[PBEsol] α-cristobalite SiO₂(101) slab bearing 4.9 single silanols (≡Si-OH) per square nanometer of surface, band of the antisymmetric Mo-Cl stretch of Cl bonded to Mo (the lower in wavenumber of 2 such; one mode per cell) at the reacting site before the step O-MoCl4* + AlMe3 → O-MoMeCl3* + AlMe2Cl (earlier: MoCl5 binds at O-H and loses Cl as HCl), 1.6 nm² cell (remark: not checked against measurements; less sure, as it couples to atoms that were held): infrared intensity per cell for polarization perpendicular to the surface = 3.8 km/mol
[r²SCAN+rVV10 with spin–orbit coupling] Re adatom on a freestanding 2H-MoS₂ monolayer (remark: the same atoms are lower as another defect; such values missed their lab check): double donor level (2+/+) above Ev = -0.80 eV, double donor level (2+/+) below Ec = 2.53 eV, (+2/+1) transition level referenced to vacuum = -6.92 eV, donor level (+/0) above Ev = 0.52 eV, donor level (+/0) below Ec = 1.21 eV, (+1/0) transition level referenced to vacuum = -5.60 eV
[r²SCAN] MgO, Na-Al pair (NaMg–AlMg), charge 0 (remark: such values missed their lab check, which had only other elements): initial-state Mg 2p core-level binding-energy shift relative to the perfect crystal, averaged over 3 atoms 3.9 Å from the defect center = -0.10 eV, Mg 2p initial-state CLS (binding-energy scale, perfect-crystal reference) of one atom at a distance of 4.4 Å from the defect centre = -0.08 eV
[r²SCAN] hexagonal Re in P6₃/mmc, F in an interstitial position (Fᵢ), under 1 bar each of HF and H2, if no compound forms (remark: not checked against measurements): log₁₀ solubility of F (F/host atomic ratio) at 100 °C = -66.2, log₁₀ solubility of F (F/host atomic ratio) at 400 °C = -38.8, log₁₀ solubility of F (F/host atomic ratio) at 800 °C = -26.1
[r²SCAN+rVV10] Cl-terminated m-HfO₂(-111) (9.2 Cl nm⁻²), ligand transfer Cl* + Htfac → tfac* + HCl (tfac = trifluoroacetylacetonate), which hands tfac to a top Hf atom (originally bonded to 4 O and 3 Cl), 1.31 nm² cell (remark: not checked against measurements; a far lower form of the product probably exists; includes the strain of a crowded layer): energy of reaction between the separated reactants and the separated products = 0.36 eV, reaction energy from the separated reactants to the adsorbed products, before desorption = 0.17 eV, ΔE_des of the gaseous product = 0.20 eV
[transition-state theory with Eckart tunneling on r²SCAN-D4//ωB97X-D3(BJ)] reaction of W(NH₂)₃Br₂ with NH₃ to form W(NH₂)₄Br and HBr in the gas phase (remark: the same calculation in ωB97M-V missed its lab check on rates; strong spin-orbit coupling is left out): log₁₀ of the rate coefficient in cm³ molecule⁻¹ s⁻¹ at 100 °C in the high-pressure limit = -18.5, log₁₀ of the rate coefficient in cm³ molecule⁻¹ s⁻¹ at 200 °C in the high-pressure limit = -16.8, log₁₀ of the rate coefficient in cm³ molecule⁻¹ s⁻¹ at 300 °C in the high-pressure limit = -16.0, log₁₀ of the rate coefficient in cm³ molecule⁻¹ s⁻¹ at 400 °C in the high-pressure limit = -15.4
[DD-RSH-CAM] rhombohedral perovskite LaAlO₃, Si atom occupying a La lattice site (SiLa) (remark: r2SCAN misplaces the host's 4f levels; the host's gap may be too wide; this method missed its lab check): transition level (+/−) above Ev = 4.38 eV, transition level (+/−) below Ec = 2.04 eV
[RPBE//rev-vdW-DF2] SiH₄/Si-terminated NiSi₂(111) with an Ni precoverage of 15.6 nm⁻², 1.15 nm² cell (remark: the same calculation in rev-vdW-DF2 missed its lab check on clean surfaces; it binds differently on the clean surface): E_ads − E_ads(clean surface), positive if weaker = -1.01 eV
[r²SCAN] GaN, P-Be pair (PN–BeGa), charge +1, C1 symmetry, local vibrational mode: the 5th highest of 8, mostly of atoms other than the defect's Be, in a phonon gap: mode kinetic energy fraction on N at 1.73 Å from the defect's Be = 0.03
[r²SCAN on HSE06 geometries] HfZrO₄ in Pc, vacancy-W pair (VO–WHf), polar orthorhombic phase, Hf and Zr in alternate (001) planes, charge +3, spin 1/2, on the O site with 2 Hf and 2 Zr at a mean 2.19 Å, about C1 symmetry, nucleus: O with 1 W at 1.98 Å and 2 Zr at 2.08 to 2.21 Å, 1.98 Å from the atom with the most spin (remark: in a test radical the isotropic part was over 25% off the all-electron value): isotropic part of the ¹⁷O hyperfine tensor = -8.17 MHz, ¹⁷O anisotropic hfi parameter (A∥ − a)/2 = -7.83 MHz
[LC-ωPBE-D3(BJ)/SMD//B3LYP-D4] breaking of the In-O bond by aqueous F⁻ in indium silicate modeled as the cluster In(OH)₂(H₂O)-OSi(OH)₃, 3 further explicit waters, etchant at 1 mol/L, a path on which the metal first binds the new group (remark: this method missed its lab check; includes the metal's uptake of water; the metal may hold too few waters; forms with a further bridge, which can be much lower, were left out): free energy of the pre-reaction complex with respect to the isolated reactants at 25 °C = -10.9 kJ/mol, free energy of the In–F bond-forming transition state TS1 relative to the isolated reactants at 25 °C = 1.9 kJ/mol, G(TS2, 2 H transfers) − G(separated reactants) at 25 °C = 1.5 kJ/mol, Gibbs free energy of TS3 (In-O bond cleavage) relative to the separated reactants at 25 °C = 5.3 kJ/mol
[HSE06 at r²SCAN's lattice] 4H-SiC in P6₃mc, Ti-Mg pair (TiSi–MgSi), 4H polytype, charge -2, C1 symmetry, local vibrational mode: the highest of 5, mostly of atoms other than the defect's Mg (remark: may lie within the host's longitudinal optical band): harm. freq. = 975 cm-1
[r²SCAN+rVV10] wurtzite-phase ZnO(0001) ALD starting surface with 5.6 bridging hydroxyls (OH) per nm², reaction OH* + N2H4 → NHNH2* + H2O (surface group's replacement), 1.08 nm² cell (remark: the polar slab has an unscreened field): ΔZPE of the transition state relative to the separated reactants = -0.04 eV
[HSE06 (relaxed in HSE06)] interstitial H in amorphous In-Sn oxide (In:Sn = 9:1), mean over samples (remark: a learned potential made the glass; the activation energy is too high, to judge by measurements on In-Ga-Zn oxides): long-range diffusion barrier relative to the most stable site, q = +1 = 1.25 eV
[r²SCAN+rVV10 on rev-vdW-DF2 geometries] unmodified copper (100), ordered monolayer of the carboxylic acid C7H5F9O2 (R-COOH → RCOO* + ½ H2, R = 1H,1H,2H,2H-perfluorohexyl), 2.25 molecules per nm², 1 per cell (remark: not checked against measurements): grafting energy per molecule from the vapour onto the ungrafted surface (favourable when negative) = -1.71 eV, bare-surface work function Φ0 = 4.65 eV
[r²SCAN] a-In–Ga–Zn–O with cation ratio In:Ga:Zn = 1:3:2, O atom (bonded to 2 Ga and 1 Zn; 3.58 Å from the defect) at an O vacancy (charge 0; the missing O was bonded to 2 In and 1 Ga; nearest metals In at 1.3 Å, In at 1.8 Å, Ga at 2.9 Å, Zn at 3.3 Å and Zn at 3.5 Å) (remark: not checked against measurements; a learned potential made the glass; with the core hole its sign may differ): initial-state O 1s core-level binding energy shift relative to the O average in the defect-free film = 0.09 eV, defect-induced initial-state shift in the O 1s binding energy of the same atom = 0.04 eV
[LAK on r²SCAN geometries] low-density a-InGaZnO₄ (ρ = 5.53 g/cm³), In atom (neighbours O at 2.08, 2.16, 2.21, 2.25, 2.25 and 2.35 Å; nearest metal Ga at 3.09 Å; 4.0 Å from the defect) at an O vacancy with one H 2.1 Å away (charge 0; as H on metal; the missing O was bonded to 2 In and 1 Zn; the metals nearest to the vacant site are In at 2.1 Å, In at 2.1 Å, Zn at 2.4 Å, Zn at 3.6 Å and Zn at 3.6 Å) (remark: a learned potential made the glass; the structure isn't a minimum in HSE06; it may ionize in a larger cell; this form is never the stable one in HSE06): Ns↑ − Ns↓ in the atom's PAW sphere = 0.002 electrons, l = 1 projected spin population in the atom's PAW augmentation sphere = -0.001 electrons, d spin density integrated over the atom's PAW sphere = 0.000 electrons
[HSE06 on r²SCAN geometries] a-In–Ga–Zn–O with cation ratio In:Ga:Zn = 2:1:2, O atom (neighbours Zn at 1.92 Å (which has 4 O), Zn at 2.00 Å (4 O), In at 2.09 Å (5 O), Zn at 2.50 Å (4 O); 3.13 Å from the defect) at interstitial H (charge -1; as H on metal; nearest metals Zn at 1.6 Å, Ga at 2.9 Å, In at 3.0 Å, Zn at 3.0 Å and In at 3.5 Å) (remark: such values missed their lab check; a learned potential made the glass; usually not the lowest form at this charge; the sign means little, as η is near 1): ¹⁷O NMR quadrupolar coupling parameter C_Q = -3.65 MHz, quadrupolar asymmetry = 0.87
[PBEsol on r²SCAN geometries] tetragonal TiAl₃ in I4/mmm, vacancy-mediated Y diffusion, on Al's site, paired with a vacancy of Al (remark: not checked against measurements): vacancy–solute binding energy, positive for attraction = 0.59 eV
[transition-state theory on rev-vdW-DF2//r²SCAN+rVV10] clean InAs(111)B-2×2, reaction Ga(C2H5)3(g) → Ga(C2H5)2* + C2H5* (dissociative adsorption) at two atoms of one trimer (bare As and bare As), 1.92 nm² cell (remark: r2SCAN+rVV10 missed its lab check on barriers): log10 of the rate coefficient in s⁻¹ for crossing the barrier out of the adsorbed state at 400 °C = 2.6, log10 of the rate coefficient in s⁻¹ for crossing the barrier out of the adsorbed state at 550 °C = 4.3, log10 of the rate coefficient in s⁻¹ for crossing the barrier out of the adsorbed state at 700 °C = 5.6
[DD-RSH-CAM] cubic BP, C in an interstitial position (Cᵢ) (remark: a lower state may be missing; unreliable, as a larger cell changes the relaxation energy greatly; this method missed its lab check on levels): Franck-Condon shift dFC for capture of a hole by a center of charge 0 = 0.20 eV
[HSE06 on r²SCAN geometries] InAlP2 (P-4m2) with Zn on 12.5% of the In sites (1.4×10²¹ cm⁻³), ordered alloy, periodic array of neutral dopants, at the undoped r2SCAN lattice, no spin-orbit coupling (remark: not checked against measurements): Ec(0.21 of Γ→Z) − E_CBM in the undoped host = 0.136 eV, doping-induced change in the separation from the CB minimum of the conduction valley at 0.21 along Γ→Z = -0.021 eV, R-valley energy referenced to the CBM in the undoped host = 0.327 eV, doping-induced change in the R conduction-valley energy relative to the CBM = -0.014 eV
[CCSD(T) with measured sublimation enthalpies and rev-vdW-DF2's formation energy of the solid] reaction 2 RuH₂(PF₃)₄(g) + 3 SiCl₄(g) + 4 H₂(g) -> Ru₂Si₃(s) + 8 PF₃(g) + 12 HCl(g), per formula unit of Ru₂Si₃: ΔH_298K for the reaction = 10.16 eV
[r²SCAN-D4//ωB97X-D3(BJ)] gas-phase dissociation Ru(acac)2(cod) → Ru(acac)2 + cod, acac: acetylacetonato, cod: 1,5-cyclooctadiene (remark: not checked against measurements): ΔE_diss(0 K) = 2.43 eV
[PBE0-D3(BJ)/SMD//B3LYP-D4] the aqueous cleavage of the Si-O bond of Si(OSiH3)(OH)2-OSiH3 (a cluster model of SiO2) by H3PO4, 4 further explicit waters, etchant at 1 mol/L, associative path (remark: this method missed its lab check): Gibbs energy of activation at 25 °C taken as the largest increase from the reactants or any preceding minimum = 67.8 kJ/mol, log10 of the reaction rate per bond in 1/s from the Eyring equation at 25 °C with 1 M etchant = 0.9
[r²SCAN] non-crystalline Ga-Zn oxide of metal composition Ga:Zn = 2:1, 16 O atoms (those within 4 Å of the defect) at an O vacancy with one H 2.0 Å away (charge -1; as H on metal; the missing O was bonded to 2 Ga and 2 Zn; the metals nearest to the vacant site are Ga at 1.5 Å, Zn at 1.6 Å, Ga at 2.0 Å, Zn at 2.7 Å and Zn at 2.8 Å) (remark: not checked against measurements; a learned potential made the glass; metals trap two of the electrons; without the cell's charged background, about 0.2 eV higher per unit of positive charge): average initial-state O 1s core-level binding energy shift relative to the same atoms in the defect-free structure = -0.06 eV
[r²SCAN on HSE06 geometries] monoclinic ZrO2 in P21/c, Nb on Zr's site next to Sr on Zr's site, charge 0, spin 1/2, about C1 symmetry, nucleus: Zr with 7 O at 2.04 to 2.32 Å, 3.91 Å from the atom with the most spin (remark: this charge is never the stable one): site spin magnetisation (Voronoi-cell integration) = 0.005 electrons
[HSE06] β-Ga2O3 in C2/m, Be on Ga's site next to Cl on O's site, charge +1, spin 1/2, on the Ga site with 4 O at a mean 1.84 Å and the O site with 3 Ga at a mean 1.91 Å, about C1 symmetry, nucleus: Ga with 4 O at 1.82 to 1.94 Å, 1.94 Å from the atom with the most spin (remark: the sign means little, as η is near 1): e²qQ/h for ⁶⁹Ga = 29.8 MHz, η_EFG = 0.97
[HSE06 on r²SCAN+rVV10 geometries] P21/c monoclinic phase of Hf₀.₅Zr₀.₅O₂ with Ba dopants at 3.12% of cation sites and charge-neutralizing O vacancies at 1.56% of sites, clamped to the polar phase's (001) plane at +3% biaxial strain, in its own lowest orientation, one quasi-random Zr16Hf15BaO63 cell (remark: not checked against measurements): ΔE_HOMO relative to the polar Pca2_1 film, aligned at the anions = -0.02 eV, conduction-band-minimum shift from the polar Pca21 film's value, anion-aligned = 0.21 eV
[ωB97M(2) with measured sublimation enthalpies and rev-vdW-DF2's formation energy of the solid] the reaction TiCpCl3(g) + 7/2 SiH3N(CH3)2(g) → TiSi2(s) + CpH(g) + 7/2 CH3NCH2(g) + 3/2 SiCl2(g) + 13/2 H2(g) (remark: the same calculation in ωB97M-V missed its lab check): ΔH_298K for the reaction = 7.33 eV
[r²SCAN+rVV10] Sc₂O₃ with an amorphous structure, reaction Sc-O + HF → Sc-F + H-O of one molecule with one Sc-O bond, at one 2.11 Å bond picked for a low product, with the attacked Sc bonded to 6 O, and the leaving O to 4 Sc at angles of 101°, 104° and 113° to the bond, before the molecule comes (remark: a learned potential made the glass): QTAIM charge of the attacked Sc center = 2.05 e, QTAIM charge of the leaving O atom = -1.37 e
[PBE0-D3(BJ)/SMD//B3LYP-D4] reaction of the F⁻ anion with SiF₃–Ge(SiH₃)₃ (model compound for SiGe) that cleaves the Si–Ge linkage in water, 3 further explicit waters, etchant at 1 mol/L, associative path (remark: this method missed its lab check; rough, as its top isn't a saddle; ωB97M-V's barriers for Ge and SiGe are far above those from measured etch rates): Gibbs energy of activation at 25 °C taken as the largest increase from the reactants or any preceding minimum = 33.6 kJ/mol, log10 of the reaction rate per bond in 1/s from the Eyring equation at 25 °C with 1 M etchant = 6.9